Computed values

## Mg-doped GaN (P63mc, 2.78% of Ga sites substituted, 1.2×10²¹ cm⁻³), periodic dopants in charge state q = 0, undoped lattice parameters from r2SCAN, w/o SOC
LAK on r²SCAN geometries results
remark: not checked against measurements
root-mean-square matrix element for hole scattering by dopants, multiplied by the cell volume, at wavevector transfer 0.61 Å⁻¹ and 0.17 eV from the band edge: 27 eV Å³

## C-doped InAs (F-43m, 6.25% of As sites substituted, 1.1×10²¹ cm⁻³), periodic dopant array, charge state q = 0, cell fixed to the undoped r2SCAN+rVV10 lattice, no SOC
r²SCAN results
remark: not checked against measurements; the doped cell's gap is inverted
root-mean-square matrix element for hole scattering by dopants, multiplied by the cell volume, at wavevector transfer 0.73 Å⁻¹ and 0.26 eV from the band edge: 23 eV Å³